Within PET-MAD-S 1.6 (machine-learned potential), Li2ThGeSeS3 (space group Pm, no. 6) (remark: doubtful: the cell and its end members may not have kept one structure) is found to have a ΔH_mix relative to Li2ThGeSe4 (P2/m) and Li2ThGeS4 (P2/m) of 11.23 meV atom⁻¹.